Simulation summary

Task: estimate the DFT-PBEsol result for ZrSi2C3 (Imm2) (remark: doubtful: the gap is so narrow that the bands may be inverted).
Answer: direction-averaged hole mass mh (harmonic mean) 0.790 m_e